[LDA] antiferrodistortive SrTiO3, Mg_Ti, 1 out of 8 (remark: doubtful: it includes the strain energy of another functional's geometry): substitutional energy = 6.14 eV
[MACE-MPA-0 (machine-learned potential)] CoNi2Zn (space group I4/mmm), Ir substituting for Co, 1 in 8: substitutional energy = -0.01 eV